First-principles data

r²SCAN+rVV10 gives dicarbonyl(cyclopentadienyl)(ethyl)ruthenium adsorbed on a full inhibitor layer of acetylacetone (enol) (bound by Hacac → C5H7O2* + ½ H2; 2.5 per nm²) on Ru(0001) (clean surface) (surface cell area 1.57 nm²) (remark: not checked against measurements) an E$_{ads}$ of the molecule (negative = bound) of -0.81 eV.
rev-vdW-DF2//r²SCAN+rVV10 gives H2 adsorbed on a full inhibitor layer of methanesulfonic acid (bound by MeSO3H → CH3SO3* + ½ H2; 6.1 per nm²) on W(110) (clean surface) (surface cell area 1.48 nm²) (remark: r2SCAN+rVV10 missed its lab check on layers' densities and losses) an E$_{ads}$ of the molecule (negative = bound) of -0.08 eV.
optB88-vdW//r²SCAN+rVV10 gives RuO4 adsorbed on a full inhibitor layer of benzotriazole (bound by benzotriazole → C6H4N3* + ½ H2; 4.7 per nm²), less one molecule per cell, on Cu(111) (clean surface) (surface cell area 1.48 nm²) (remark: not checked against measurements; it binds more strongly between the inhibitors; the adsorbed precursor is ionized, so this holds only at about one per cell) an E$_{ads}$ of the molecule (negative = bound) of -0.67 eV.
ωB97M-V//r²SCAN+rVV10 gives dimethylbis(methylcyclopentadienyl)hafnium adsorbed on a full inhibitor layer of acetylacetone (enol) (bound by Hacac + NH2* → C5H7O2* + NH3; 3.4 per nm²), less one molecule per cell, on a-Si$_3$N$_4$ with 4.3 NH$_2$/nm² and 4.3 NH/nm² (surface cell area 1.16 nm²) (remark: not checked against measurements; one patch of a glass that a learned potential made; the slab has a lower form) an E$_{ads}$ of the molecule (negative = bound) of -1.05 eV.
optB88-vdW//r²SCAN+rVV10 predicts that HfCl4 adsorbed on a full inhibitor layer of trimethoxy(propyl)silane (bound by Si(nPr)(OMe)3 + H* → SiC5H13O2* + CH4O; 2.8 per nm²) on amorphous SiO2 with 4.1 OH per nm² (1.45 nm² cell) (remark: not checked against measurements; one patch of a glass that a learned potential made; the slab has a lower form) has an E$_{ads}$ of the molecule (negative = bound) of -1.01 eV.
rev-vdW-DF2//r²SCAN+rVV10 gives MoO2Cl2 adsorbed on a full inhibitor layer of (diethylamino)trimethylsilane (bound by SiMe3(NEt2) + H* → SiC3H9* + C4H11N; 2.7 per nm²), less one molecule per cell, on OH-terminated amorphous Al$_2$O$_3$ (7.2 OH nm⁻²) (surface cell area 1.11 nm²) (remark: not checked against measurements; one patch of a glass that a learned potential made; the slab has a lower form) an E$_{ads}$ of the molecule (negative = bound) of -0.95 eV.
rev-vdW-DF2//r²SCAN+rVV10 gives MoOF4 adsorbed on a full inhibitor layer of bis(dimethylamino)dimethylsilane (bound by SiMe2(NMe2)2 → SiC6H17N2* + ½ H2; 2.0 per nm²) on Mo(110) (clean surface) (surface cell area 1.54 nm²) (remark: not checked against measurements; its electronic state is in doubt; the inhibitors move aside, over an unknown barrier) an E$_{ads}$ of the molecule (negative = bound) of -3.33 eV.
rev-vdW-DF2//r²SCAN+rVV10 gives HfCl4 adsorbed on a full inhibitor layer of pyrrole (bound by pyrrole + OH* → C4H4N* + H2O; 3.3 per nm²), less one molecule per cell, on OH-terminated amorphous HfO$_2$ (6.7 OH nm⁻²) (surface cell area 1.19 nm²) (remark: not checked against measurements; includes a rearrangement of the surface; one patch of a glass that a learned potential made) an E$_{ads}$ of the molecule (negative = bound) of -1.85 eV.
optB88-vdW//r²SCAN+rVV10 predicts that Hf(NO3)4 adsorbed on Cu2O(100) with 5.6 bridging OH per nm² (a model of copper's native oxide) (1.43 nm² cell) (remark: not checked against measurements) has an E$_{ads}$ of the molecule (negative = bound) of -1.72 eV.
rev-vdW-DF2//r²SCAN+rVV10 predicts that benzotriazole adsorbed on bare TiN(100) (1.16 nm² cell) (remark: not checked against measurements) has an E$_{ads}$ of the molecule (negative = bound) of -1.30 eV.